DFT results

O* on Si-terminated tetragonal WSi2(112) pre-covered with 14.5 O nm⁻², 1.24 nm² cell
functional: rev-vdW-DF2
remark: the surface itself rearranges; the layer rearranges into a higher form than its reference, and a lower one may exist; the layer has a lower arrangement that the search missed; may include a further rebuilding of the surface
minimum adsorbate–surface O–Si distance: 1.62 Å